First-principles data

According to r2SCAN with semicore states, an O atom (bonded to 2 In and 2 Zn at 1.87 to 2.30 Å) in a-InGaZnO<sub>4</sub> (pristine, quenched model 8) (remark: such values missed their lab check; a learned potential made the glass) has a ¹⁷O C_Q of -2.56 MHz.